{"compound": "rutile tin dioxide", "system": "diffusion of interstitial S, charge state +2", "method": "hybrid DFT (HSE06)", "remark": "this method missed its lab check", "barrier height for migration in the [0 0 1] direction [eV]": 1.39}
{"compound": "fcc iridium", "system": "diffusion of the Au_Ir-Vac_Ir complex", "method": "DFT (r2SCAN)", "migration barrier in all three dimensions [eV]": 2.74, "highest transition state energy for dopant hopping [eV]": 1.27, "activation energy for diffusion [eV]": 4.01, "vacancy formation energy [eV]": 1.58, "solute-vacancy binding energy (positive = attractive) [eV]": 0.31}
{"compound": "anatase titanium dioxide", "system": "diffusion of interstitial Ni, charge state +2, unpaired electrons: 2", "method": "hybrid DFT (HSE06)", "remark": "this method missed its lab check", "migration energy for three-dimensional diffusion [eV]": 0.68}
{"compound": "Si", "system": "Na migration by the interstitial mechanism, diamond-cubic, charge +1", "method": "CCSD(T) embedded in RPA+", "migration energy for three-dimensional diffusion [eV]": 1.21}
{"compound": "tetragonal strontium titanate", "system": "diffusion of interstitial Cr, charge state +2, unpaired electrons: 4", "method": "hybrid DFT (HSE06)", "remark": "The search reached its limit of time before it had tried every likely hop, so a lower path is likelier than usual; The lowest form's or the saddle's largest moves, in the smaller cell and then in HSE06, add up to over 0.8 Å, so HSE06's value is less sure", "migration barrier in all three dimensions [eV]": 2.00}
{"compound": "zinc-blende cadmium telluride", "system": "diffusion of interstitial Si, charge state 0", "method": "DFT (r2SCAN)", "migration barrier in all three dimensions [eV]": 0.49}
{"compound": "SiC", "system": "Ga migration by the vacancy mechanism, 4H, on Si's site, paired with a vacancy of Si, charge -1, unpaired electrons: 2", "method": "RPA+ on r²SCAN's orbitals", "remark": "r2SCAN's gap at that k-point is only 0.42 eV in one structure, and the RPA is unsure at small gaps; The program warned of lost_moment; this method missed its lab check", "activation energy for migration in the (0 0 1) plane [eV]": 5.46}
{"compound": "GaN", "system": "Ni migration by the interstitial mechanism, wurtzite, charge +2, unpaired electrons: 2", "method": "hybrid DFT (HSE06)", "remark": "In earlier runs, with structures that HSE06 relaxed itself, its barrier was 1.68 eV, so r2SCAN's may not suit this or the later methods; this method missed its lab check", "activation energy for migration in the (0 0 1) plane [eV]": 1.79}
{"compound": "α-quartz germanium dioxide", "system": "diffusion of interstitial La, charge state +3", "method": "DFT (r2SCAN)", "ΔE_m ([0 0 1] direction) [eV]": 0.46, "upper limit on E_mig for 3D diffusion [eV]": 1.77}
{"compound": "bixbyite scandium oxide", "system": "diffusion of interstitial C, charge state +4", "method": "hybrid DFT (HSE06)", "remark": "this method missed its lab check", "migration energy for three-dimensional diffusion [eV]": 1.94}
{"compound": "zinc-blende ZnTe", "system": "diffusion of interstitial Al, charge state +3", "method": "DFT (r2SCAN)", "remark": "In r2SCAN a form with the displaced host atom further from the guest, or the host further rearranged, lies up to 0.5 eV below the lowest compact form", "migration barrier in all three dimensions [eV]": 0.91}
{"compound": "Sr3Sn2O7", "space_group": "Cmcm", "system": "O migration by the vacancy mechanism, charge: -2, path: the easiest", "method": "r²SCAN on a learned potential's paths", "migration energy barrier [eV]": 0.60}